First-principles data

compound; case; functional; remark; ground-state QTAIM charge of Hf [e]; Bader charge of Hf with the core hole (hole charge included) [e]
amorphous HfO2 surface with OH at an areal density of 6.7 nm⁻²; "surface Hf atom (bonded to 6 O, and to N of the adsorbate; 3.2 Å below the adsorbate-free surface's top heavy atom) beside intact adsorbed trimethyl(pyrrolidino)silane, surface coverage 0.84 nm⁻²"; r²SCAN on r²SCAN+rVV10 geometries; one small patch, and a learned potential made the glass; 2.62; 2.75